First-principles data

Calculations on C interstitial near the amorphous Al2O3/amorphous InGa3Zn2O8 interface (0.8 Å into the amorphous InGa3Zn2O8 from interface 2, bonded to 1 Ga + 2 O at charge +2, bonded to 1 Ga + 1 In + 1 O at charge 0) with TASK (remark: one site in one model; a metastable level in HSE06; the glass itself may hold the carrier; the same calculation in HSE06 missed its lab check) yield a transition level above valence band of amorphous InGa3Zn2O8 (+1/0) of 2.26 eV.
With TASK, we obtain for N on O's site near the interface of amorphous HfO2 on amorphous InGa3Zn2O8 (1.9 Å into the amorphous HfO2 from interface 1, at a site bonded to 3 Hf + 1 Zn) (remark: one site in one model; includes a wider rearrangement of the stack; not converged with the cell's size; the same calculation in HSE06 missed its lab check) a transition level above valence band of amorphous InGa3Zn2O8 (+5/+4) of 1.27 eV and a transition level above valence band of amorphous InGa3Zn2O8 (+4/-1) of 1.88 eV.